First-principles data

* hexagonal tin lead bromide (SnPb3Br8) (No. 187): GLLB-SC computed band gap 4.03 eV
* ScAlN2 (R-3m): PBE computed band gap 0.82 eV